Calculated properties

r2SCAN+D3(BJ) gives S [I4/mmm] a c13 of 2.41 GPa, a c33 of 44.78 GPa, a c44 of 8.15 GPa and a ν_VRH of 0.295. Experiment gives S (amorphous, glassy) a Poisson's ratio of 0.379 (273 K). r²SCAN gives Y4GeBiSe2 [Imma] (at a pressure of 1.5 GPa) a V/N of 25.9 A^3/atom. PET-MAD-S 1.6 (machine-learned potential) gives CrB-type NbB (+3% isotropic strain within the (010) plane) a total energy per atom referenced to zero strain of 34.93 meV/atom and a half-trace of the in-plane stress tensor (compression negative) of 15.56 GPa. r²SCAN predicts that Pt7Al [Fm-3m] (+2% uniaxial strain along [111]) has a total energy per atom referenced to zero strain of 3.819 meV/atom and a uniaxial stress (+ tensile, − compressive) of 4.199 GPa.